Sn$_3$S$_2$Se$_4$ (Cm), (001) biaxial strain, ε = +1.5%; r2SCAN+D3(BJ); longest distance from S to its first shell of neighbours 2.627 Å; strain normal to the (001) plane -1.192 %
AgLaBaS$_3$ (Cmcm), -1.5% [001] uniaxial strain; HSE06; longest distance from S to its first shell of neighbours 3.137 Å; mean transverse strain 0.350 %
Mg$_2$BaSeS$_2$ (Immm), -1.5% [001] uniaxial strain; r2SCAN; longest distance from S to its first shell of neighbours 2.649 Å; mean transverse strain 0.389 %
Cd3Hg2S4Te (Imm2), at 4 GPa; r2SCAN; longest distance from S to its first shell of neighbours 2.536 Å; change in volume -6.143 %
Si2S3O (C2), +1% biaxial strain in the (010) plane; HSE06; longest distance from S to its first shell of neighbours 2.143 Å; strain normal to the (010) plane -0.405 %
ZnPbS$_2$ (Pmn2$_1$), under 1 GPa; r2SCAN+rVV10; longest distance from S to its first shell of neighbours 3.058 Å; change in volume -4.022 %
SnCdAg$_2$S$_4$ (Pm), +4.5% [100] uniaxial strain; r2SCAN; longest distance from S to its first shell of neighbours 2.747 Å; mean transverse strain -1.655 %
N$_2$S$_3$O$_2$ (C2/c), under 6 GPa; r2SCAN+D3(BJ); longest distance from S to its first shell of neighbours 1.625 Å; change in volume -20.24 %
rubidium hydrosulfide (RbHS) (Cmcm); r2SCAN; longest distance from S to its first shell of neighbours 1.347 Å
MgGaAlSeS2Te (P1), +0.8% biaxial strain in the (001) plane; r2SCAN; longest distance from S to its first shell of neighbours 2.496 Å; strain normal to the (001) plane -1.019 %
MgSO4 (Cmcm); r2SCAN; longest distance from S to its first shell of neighbours 1.496 Å
Bi$_3$AgS$_6$ (P-1), +1.6% [010] uniaxial strain; r2SCAN; longest distance from S to its first shell of neighbours 3.058 Å; mean transverse strain -0.737 %
Sr$_2$H$_4$SeS$_3$ (Cm), -2% [001] uniaxial strain; r2SCAN+D3(BJ); longest distance from S to its first shell of neighbours 1.342 Å; mean transverse strain 0.776 %
Cu$_2$SiS$_2$Te (Imm2), under 16 GPa; r2SCAN; longest distance from S to its first shell of neighbours 2.183 Å; change in volume -13.82 %
K$_3$Cs$_5$S$_2$Se$_2$ (Cm), -2.4% [100] uniaxial strain; r2SCAN; longest distance from S to its first shell of neighbours 3.607 Å; mean transverse strain 0.916 %
Cd3ZnTe3S (Pmm2); HSE06; longest distance from S to its first shell of neighbours 2.569 Å
Cd2Zn4SeS5 (P1), +2% uniaxial strain along [001]; r2SCAN; longest distance from S to its first shell of neighbours 2.556 Å; mean transverse strain -0.635 %
InSbS3 (Cmc21), +1.2% uniaxial strain along [010]; r2SCAN+D3(BJ); longest distance from S to its first shell of neighbours 3.020 Å; mean transverse strain -0.079 %
Mo$_3$S$_3$Se$_2$Te (Cm), (001) biaxial strain, ε = +0.75%; r2SCAN+D3(BJ); longest distance from S to its first shell of neighbours 2.422 Å; strain normal to the (001) plane -0.485 %
SrCa2SSe2 (Immm), -1.2% biaxial strain in the (001) plane; r2SCAN; longest distance from S to its first shell of neighbours 2.951 Å; strain normal to the (001) plane 0.751 %
wurtzite-stannite ZnAg$_2$SiS$_4$, (001) biaxial strain, ε = -1%; r2SCAN; longest distance from S to its first shell of neighbours 2.583 Å; strain normal to the (001) plane 0.791 %
AlGaS$_2$Se (Cm), +1.2% [010] uniaxial strain; r2SCAN; longest distance from S to its first shell of neighbours 2.328 Å; mean transverse strain -0.235 %
Be$_2$Li$_3$NaS$_4$ (Cm), under 8 GPa; HSE06; longest distance from S to its first shell of neighbours 2.101 Å; change in volume -12.61 %
anhydrite (calcium sulfate) (Cmcm), +0.8% [100] uniaxial strain; r2SCAN; longest distance from S to its first shell of neighbours 1.480 Å; mean transverse strain -0.103 %
Ag2CdSnSTe3 (Cm), -2% uniaxial strain along [010]; r2SCAN; longest distance from S to its first shell of neighbours 2.598 Å; mean transverse strain 0.707 %
BeCu2SnSeS3 (P1), at 20 GPa; HSE06; longest distance from S to its first shell of neighbours 2.335 Å; change in volume -16.50 %
Sn$_2$PtPdS$_8$ (P-1), (100) biaxial strain, ε = +2.4%; r2SCAN+D3(BJ); longest distance from S to its first shell of neighbours 2.587 Å; strain normal to the (100) plane -2.045 %
TlHfS2Cl (P21/m), -3% uniaxial strain along [010]; r2SCAN; longest distance from S to its first shell of neighbours 2.600 Å; mean transverse strain 0.736 %
barium disulfide (BaS$_2$) (Immm); HSE06; longest distance from S to its first shell of neighbours 2.091 Å
CoC2N2S2 (C2/m), at 0.5 GPa; r2SCAN+rVV10; longest distance from S to its first shell of neighbours 1.640 Å; change in volume -2.095 %
InPS3Se (P1), -1.5% uniaxial strain along [001]; r2SCAN; longest distance from S to its first shell of neighbours 2.051 Å; mean transverse strain 0.468 %
sulfur (S) (Cmcm), under 4 GPa; HSE06+D3; longest distance from S to its first shell of neighbours 1.854 Å; change in volume -20.64 %